Ti₄Mn₃Rh (Pmmm) by r2SCAN (remark: doubtful) -> density of states N(E) averaged over approximately EF ± 0.4 eV 0.681 states/eV per atom, spin polarization near EF -64.32 %, highest spin magnetic moment among all atomic sites 1.559 μB
Sr₂Ag₃AlSn₄ (C222), substitutional K on the Sr site, 1 out of 6 by PBEsol -> density of states N(E) averaged over approximately EF ± 0.4 eV 0.285 states/eV per atom
Pd2P (P31m) by HSE06 -> density of states N(E) averaged over approximately EF ± 0.4 eV 0.398 states/eV per atom
BaTaRuAs2 (I-4m2), Ga substituting for As, 1 in 10 by PBEsol -> density of states N(E) averaged over approximately EF ± 0.4 eV 0.504 states/eV per atom
MnAl (Pm3̄m), substitutional In on the Al site, 1 out of 16 by HSE06 -> density of states N(E) averaged over approximately EF ± 0.4 eV 0.303 states/eV per atom, spin polarization near EF -36.47 %, cell spin magnetic moment 53.41 μB, highest spin magnetic moment among all atomic sites 3.502 μB
Sr2Ag4ZnAl3 (P-4m2), neutral Sr vacancy, 40-atom cell by r²SCAN+SOC -> density of states N(E) averaged over approximately EF ± 0.4 eV 0.513 states/eV per atom
HfNb6AlC4 (P-6m2) by r2SCAN -> density of states N(E) averaged over approximately EF ± 0.4 eV 0.433 states/eV per atom
NbMoAg₂Al₄ (Pmm2), substitutional Cu on the Ag site (next to 2 Ag, 6 Al, 2 Mo and 2 Nb), 1 out of 8 by HSE06 -> density of states N(E) averaged over approximately EF ± 0.4 eV 0.490 states/eV per atom
La3Co2Ge4 (C2/m), Bi substituting for Ge (3-fold site), 1 in 12 by BEEF-vdW -> density of states N(E) averaged over approximately EF ± 0.4 eV 0.740 states/eV per atom
BaV₂P₂ (I4/mmm), substitutional As on the P site, 1 out of 10 by rev-vdW-DF2 -> density of states N(E) averaged over approximately EF ± 0.4 eV 0.699 states/eV per atom
YRh₂GaSi (P4/nmm), neutral Y vacancy, 30-atom simulation cell by r2SCAN -> density of states N(E) averaged over approximately EF ± 0.4 eV 0.471 states/eV per atom
Ce2Fe12Co5 (R-3m), neutral Fe vacancy (9-fold site), 38-atom cell by PBEsol (remark: doubtful) -> density of states N(E) averaged over approximately EF ± 0.4 eV 1.410 states/eV per atom, spin polarization near EF -31.51 %, cell spin magnetic moment 60.81 μB, highest spin magnetic moment among all atomic sites 2.238 μB
TiCu9In2 (R-3m), Pb substituting for In, 1 in 8 by HSE06 -> density of states N(E) averaged over approximately EF ± 0.4 eV 0.381 states/eV per atom
La₄RhO₇ (C2/m) by HISS -> density of states N(E) averaged over approximately EF ± 0.4 eV 0.062 states/eV per atom
HfTaMn₂ (P4/mmm), substitutional Sc on the Hf site, 1 out of 8 by r2SCAN -> density of states N(E) averaged over approximately EF ± 0.4 eV 0.807 states/eV per atom, spin polarization near EF -55.88 %, highest spin magnetic moment among all atomic sites 0.647 μB
Ti₂Pt₂SSe₇ (P3m1), neutral S antisite on the Se site (site 2 of 7), 36-atom simulation cell by r²SCAN+D3(BJ) -> density of states N(E) averaged over approximately EF ± 0.4 eV 0.315 states/eV per atom
Y₂SiSe (P4/mmm), neutral Si vacancy, 32-atom simulation cell by r2SCAN -> density of states N(E) averaged over approximately EF ± 0.4 eV 0.289 states/eV per atom
Zr₂TiSi₂ (P4/mbm), substitutional Sc on the Ti site, 1 out of 6 by LDA -> density of states N(E) averaged over approximately EF ± 0.4 eV 0.858 states/eV per atom
Fe₅Ni₆Si (C2/m), neutral Ni vacancy (next to 7 Fe, 4 Ni and 1 Si), 24-atom simulation cell by r2SCAN -> density of states N(E) averaged over approximately EF ± 0.4 eV 0.646 states/eV per atom, spin polarization near EF -50.69 %, cell spin magnetic moment 35.52 μB, highest spin magnetic moment among all atomic sites 3.022 μB
pyrochlore Y₂V₂O₇, substitutional Ni on the vanadium site, 1 out of 8 by PBEsol -> density of states N(E) averaged over approximately EF ± 0.4 eV 0.386 states/eV per atom, spin polarization near EF 73.08 %, cell spin magnetic moment 6.781 μB, highest spin magnetic moment among all atomic sites 1.107 μB
Sr₂Pd₆BSi (C2/m), neutral Sr vacancy, 30-atom simulation cell by r2SCAN -> density of states N(E) averaged over approximately EF ± 0.4 eV 0.373 states/eV per atom
TiW2Mn (F-43m) by WC -> density of states N(E) averaged over approximately EF ± 0.4 eV 0.664 states/eV per atom
TiAl3-type Pd3In (I4/mmm), W substituting for In, 1 in 8 by PBEsol -> density of states N(E) averaged over approximately EF ± 0.4 eV 0.530 states/eV per atom
Ti₃Sn (Pm3̄m), substitutional Li on the Sn site, 1 out of 8 by r²SCAN+D3(BJ) -> density of states N(E) averaged over approximately EF ± 0.4 eV 1.307 states/eV per atom
D022 VPt₃, substitutional Au on the Pt site (site 1 of 2), 1 out of 24 by PBEsol -> density of states N(E) averaged over approximately EF ± 0.4 eV 0.894 states/eV per atom, spin polarization near EF 20.40 %, cell spin magnetic moment 4.381 μB, highest spin magnetic moment among all atomic sites 0.671 μB
ordered PtS₀.₈Se₁.₂ (P3m1) by rVV10 -> density of states N(E) averaged over approximately EF ± 0.4 eV 0.244 states/eV per atom, Voigt–Reuss–Hill shear modulus 32.84 GPa, aggregate Young's modulus Y (VRH) 81.77 GPa, elastic tensor component C11 170.8 GPa, elastic tensor component C12 55.18 GPa, elastic tensor component C13 33.31 GPa
Mo₅B₃ (Fmmm), substitutional Ga on the B site (10-fold site), 1 out of 12 by HSE06 -> density of states N(E) averaged over approximately EF ± 0.4 eV 0.420 states/eV per atom
Ag₂RhCl₆ (R3̄), neutral Ag vacancy, 36-atom simulation cell by rVV10 -> density of states N(E) averaged over approximately EF ± 0.4 eV 0.906 states/eV per atom
La2Pd4Ge3Si (P-4m2) by r2SCAN -> density of states N(E) averaged over approximately EF ± 0.4 eV 0.509 states/eV per atom
WVS2Se2 (Pm), neutral S interstitial, 24-atom cell by rVV10 -> density of states N(E) averaged over approximately EF ± 0.4 eV 0.399 states/eV per atom, spin polarization near EF -4.32 %, cell spin magnetic moment 1.299 μB, highest spin magnetic moment among all atomic sites 0.312 μB
Ra₂LuMoO₆ (I4/mmm), substitutional N on the O site, 1 out of 18 by PBEsol -> density of states N(E) averaged over approximately EF ± 0.4 eV 0.304 states/eV per atom
Co₂AlSi₂ (P3̄m1), substitutional Ti on the Al site, 1 out of 6 by PBEsol -> density of states N(E) averaged over approximately EF ± 0.4 eV 0.325 states/eV per atom